Hf9Ge5 [I4/mcm], spin-paired calculation | DFT (r2SCAN) | average volume per atom 19.1 Å³ per atom
NbCoSi [Pnma] | DFT (r2SCAN) | average volume per atom 13.2 Å³ per atom